formula; symmetry; functional; computed band gap [eV]
TaRuCu2Pt2; Imm2, orthorhombic; r2SCAN; 0.00
GaAl2PAs2; C2/m; HSE06; 0.00